DFT results

Task: estimate the MACE-MPA-0 (machine-learned potential) result for an isolated sheet of Bi3Sb4ScSe4Te8.
Answer: energy of mixing from BiSbSeTe2 and ScSbSeTe2 as such sheets -7.394 meV/atom